DFT results

Compound, Symmetry, Theory, Enthalpy of formation [eV/atom]
tetragonal FeCaGe, "P4/nmm, tetragonal", DFT-r2SCAN, -0.41
hexagonal BiCuC2O6, "P63/mmc, hexagonal", r²SCAN+rVV10, -1.07
orthorhombic NbSnO3F, "Pna21, orthorhombic", DFT-HSE06, -2.28
FeCoAl2, P4/mmm, DFT-PBEsol, -0.48
orthorhombic Ti2Hf5B2, "Pmmn, orthorhombic", DFT-r2SCAN, -0.37
trigonal Zn2SrAsP, "P3m1, trigonal", DFT-r2SCAN, -0.82
tetragonal Ta3SrO4, "P4mm, tetragonal", DFT-r2SCAN, -2.48
tetragonal NiLaB, "I41/acd, tetragonal", DFT-r2SCAN, -0.41